Simulation summary

DFT-PBEsol gives the (110) surface of anatase IrO2 in I41/amd (4.1 Å film) a surface energy of 1.93 J/m2.

revPBE gives rock-salt InN(001) surface in Fm-3m (film 9.3 angstroms in thickness) (remark: doubtful) a density of states within about 0.2 eV of the Fermi level of 0.055 states/eV per atom.

PET-OMat-S (machine-learned potential) predicts that neutral V_{S} in PdSeS in P2_1/c (24-site supercell, all Δμ = 0 relative to the elemental phases) (remark: doubtful: it includes the strain energy of another functional's geometry) has a formation energy of 1.91 eV.

MACE-MPA-0+D3(BJ) (machine-learned potential) gives MoSSe in Imm2 a volume of 18.9 Å³/atom.

PW91 gives N_{O} (site 2 of 3) in thortveitite-type Cd2As2O7 in C2/m (1 in every 21 substituted) a net spin moment of the cell of 1 μB and a largest spin moment on one atom of 0.687 μB.

PET-OMAD-S (machine-learned potential) predicts that the (0001) surface of Cu3Ga in P63/mmc (8.5 Å film) has a surface energy of 1.27 J/m2.

RPBE predicts that LiCuO(110) surface in I4/mmm (film 18.1 angstroms in thickness) has an ionization energy of 3.82 eV.

PBE+D3 gives Bi4AsTeSe3Br in Cm (remark: doubtful: it includes the strain energy of another functional's geometry) an energy of mixing from Bi4AsTe4Br and Bi4AsSe4Br in the C2/m structure of 2.811 meV/atom.

SCAN gives Se_{Te} in B1 PbTe (1 in every 16 substituted) (remark: doubtful: it includes the strain energy of another functional's geometry) a substitution energy of -0.26 eV.

DFT-PBEsol predicts that Cs2Ga2Cl3F3 in R3m has a hole mass (harmonic mean over directions) of 1.465 m_e.

DFT-PBE gives a neutral Ge vacancy (site 3 of 3) in SnSi3CGe3 in R3m (32-atom cell) a mean outward shift of the defect site's first shell of neighbours of -0.076 Å and a largest shift of a host atom of 0.456 Å.

r2SCAN+rVV10 gives Ca3S2Se in P-6m2 (remark: doubtful: it includes the strain energy of another functional's geometry) a formation energy of -2.37 eV/atom.